DFT results

r2SCAN meta-GGA gives a (110)-oriented surface of Mn3CoPd2 intermetallic (space group P4/mmm) a surface energy σ of 1.79 J m⁻².
r2SCAN meta-GGA predicts that LiWSbO6 (space group P312) has a ΔHf of -1.91 eV/atom.
r2SCAN meta-GGA predicts that Cs15Au16 intermetallic (space group Pmm2) has a ΔHf of -0.31 eV/atom.
r²SCAN+U+rVV10 gives TiTaF7 (titanium tantalum fluoride) (space group P2_1) a D_calc of 5.46 g/cm³ and an energy above the convex hull of competing phases of 47 meV/atom.
r²SCAN+DMFT at 600 K with a fixed double counting predicts that TiPd3Zn2 (space group P-3m1) (double counting: fixed, bands: r2scan, kelvin: 600) has a minimum of the magnetic-ion character at the VBM and at the CBM (DMFT, 0 if gapless or if the gap is set by a wide band) of 0.00 %.
r2SCAN meta-GGA gives YScPa2O8 (yttrium scandium protactinium oxide) (space group P-42m) a volume of 12.5 Å³ per atom.
DFT (PBEsol) gives V4BeC4 (vanadium beryllium carbide) (space group I4/m) a ΔHf of -0.38 eV/atom.
r2SCAN meta-GGA predicts that LiCaSbS (space group P4/nmm) has a volume of 22.2 Å³ per atom.
r²SCAN+U predicts that CuCoInO4 (space group R3m) has a maximum local magnetic moment of 2.51 μ_B, a Js of 0.04 T, a magnitude of the spin polarization at the Fermi level of 50 % and a min(E_non-FM) − EFM of -37.6 meV per magnetic atom.
r2SCAN meta-GGA predicts that ScRu2Ge (space group Fm-3m) has a ΔHf of -0.56 eV/atom.
HSE06 hybrid DFT predicts that Fe2GeO5 (space group Pnnm) has a computed band gap of 2.96 eV.
r2SCAN meta-GGA predicts that the (100) surface of Mg2SiO4 (space group Fd-3m) has a surface energy σ of 1.61 J m⁻².
r²SCAN+rVV10 gives Cs8Pb7ZnO12 (cesium lead zinc oxide) (space group R3) a shear elastic modulus of 9 GPa and a Young's modulus (Y) of 24 GPa.
r²SCAN+rVV10 gives YRhSe3 (yttrium rhodium selenide) (space group C2/m) (non-spin-polarized) a D_calc of 6.18 g/cm³ and an E_coh of 4.85 eV/atom.
r²SCAN+U predicts that NiSc2O4 (nickel scandium oxide) (space group P4_122) has a net magnetization of 0.00 Bohr magnetons per atom.
r2SCAN meta-GGA predicts that Co2Be9Si (cobalt beryllium silicide) (space group P-4m2) has a computed minimum direct band gap of 0.42 eV.